With PET-OMat-S (machine-learned potential), we obtain for hexagonal HfMoN2 (P-6m2) a V/N of 12.6 Å³/atom.
Calculations on tetragonal MgZn2O3 (I-4m2) ((100) biaxial strain, ε = +1%) with PBEsol yield a c of 13.66 Å, a crystallographic density D_x of 4.693 g/cm^3, a mean NN distance of 1.978 Å, a minimum first-shell coordination distance d_min of Zn of 1.982 Å, a maximum first-shell bond length around zinc of 1.988 Å and a strain perpendicular to the (100) plane of -0.901 %.